First-principles data

formula  space group  case  method  magnetic moment [Bohr magnetons per atom]
tetragonal ScVZn2  P4/mmm, No. 123  -  PBE  0.39
monoclinic K4RuIrO6  C2, No. 5  -  PBE  0.12
FeMn2CSn  P4/mmm  -1.5% uniaxial strain along [100]  PBEsol  0.67
hexagonal TiFe6Ge6  P6/mmm, No. 191  -  PBEsol  0.81